## MgCd<sub>5</sub>Se<sub>6</sub> [C222]
GLLB-SC results
m<sub>h</sub>* (harmonic average over directions): 0.320 mₑ

## KGaBr<sub>6</sub> [P1]
r2SCAN meta-GGA results
remark: doubtful: two programs disagree under PBEsol
m<sub>h</sub>* (harmonic average over directions): 3.732 mₑ

## B2 barium oxide
WC results
m<sub>h</sub>* (harmonic average over directions): 0.859 mₑ

## Y2Zr2O7 [C2/m]
DFT (PBEsol) results
remark: doubtful
m<sub>h</sub>* (harmonic average over directions): 1.772 mₑ

## borazine (BNH<sub>2</sub>), under 2 GPa pressure
r2SCAN+D4 results
m<sub>h</sub>* (harmonic average over directions): 6.341 mₑ

## K<sub>2</sub>Li<sub>2</sub>HfS<sub>4</sub> [C2/m], using the K<sub>2</sub>Li<sub>2</sub>HfSe<sub>4</sub> cell parameters
rev-vdW-DF2 results
remark: doubtful
m<sub>h</sub>* (harmonic average over directions): 0.776 mₑ

## C<sub>22</sub>H<sub>8</sub>S<sub>6</sub> [P-1], under 0.5 GPa pressure
EV93 results
m<sub>h</sub>* (harmonic average over directions): 4.602 mₑ

## KCuSe [P4/nmm]
MS2 results
remark: doubtful
m<sub>h</sub>* (harmonic average over directions): 0.436 mₑ

## NbZrTi<sub>2</sub>O<sub>8</sub> [P422]
r2SCAN meta-GGA results
remark: doubtful: the gap is so narrow that the bands may be inverted
m<sub>h</sub>* (harmonic average over directions): 4.314 mₑ

## SrPbSn<sub>2</sub>O<sub>6</sub> [P4/nbm]
LMBJ results
m<sub>h</sub>* (harmonic average over directions): 1.425 mₑ

## CsLiZrF<sub>6</sub> [P312], biaxially strained by +1.5% in the (0001) plane
r2SCAN meta-GGA results
m<sub>h</sub>* (harmonic average over directions): 2.598 mₑ
ΔE vs. the undeformed cell: 0.989 meV/atom
average of the two in-plane principal stresses (tension taken as positive): 0.768 GPa

## Ba2ScTaO6 [P4/mmm]
mBJ results
m<sub>h</sub>* (harmonic average over directions): 1.892 mₑ

## CB<sub>4</sub>Cl<sub>6</sub>O [R3m], +1.5% shear, axes [0001] and [11-20]
r2SCAN+D3(BJ) results
remark: doubtful: the result may have an error that comes from the set-up or the analysis
m<sub>h</sub>* (harmonic average over directions): 6.172 mₑ

## CaHfPb<sub>2</sub>O<sub>6</sub> [F-43m]
r2SCAN meta-GGA results
remark: doubtful
m<sub>h</sub>* (harmonic average over directions): 1.486 mₑ

## RbCrS<sub>2</sub>O<sub>8</sub> [P-3]
HSE06 hybrid DFT results
remark: doubtful
m<sub>h</sub>* (harmonic average over directions): 6.035 mₑ

## In5GaP5As [P3m1]
r2SCAN meta-GGA results
m<sub>h</sub>* (harmonic average over directions): 0.179 mₑ

## C6H4Br2S [P21/c], at 0.5 GPa
rVV10 results
m<sub>h</sub>* (harmonic average over directions): 2.311 mₑ

## RbMg<sub>4</sub>Bi<sub>3</sub> [P4/mmm]
PBEsol+D3(BJ) results
m<sub>h</sub>* (harmonic average over directions): 0.455 mₑ

## 3R-CuCNS, uniaxially strained by -0.8% along [11-20]
GLLB-SC results
m<sub>h</sub>* (harmonic average over directions): 0.724 mₑ

## SrO [P63/mmc]
DFT (PBEsol) results
m<sub>h</sub>* (harmonic average over directions): 0.754 mₑ
median photon energy hν for optical transitions: 8.185 eV

## Li<sub>5</sub>PO<sub>5</sub> [C2/m]
HSE06 hybrid DFT results
remark: doubtful
m<sub>h</sub>* (harmonic average over directions): 1.991 mₑ

## Ra<sub>2</sub>Sr<sub>2</sub>SiGe [P-4m2]
r2SCAN meta-GGA results
remark: doubtful: the gap is so narrow that the bands may be inverted
m<sub>h</sub>* (harmonic average over directions): 0.540 mₑ

## monoclinic magnesium tungstate, uniaxially strained by -0.5% along [010]
DFT (PBEsol) results
remark: doubtful: two programs disagree under PBEsol
m<sub>h</sub>* (harmonic average over directions): 3.909 mₑ

## Cs<sub>4</sub>CdIn<sub>2</sub>Cl<sub>12</sub> [R-3m], using the Cs<sub>4</sub>CdBi<sub>2</sub>Cl<sub>12</sub> cell parameters
r2SCAN meta-GGA results
remark: doubtful
m<sub>h</sub>* (harmonic average over directions): 2.198 mₑ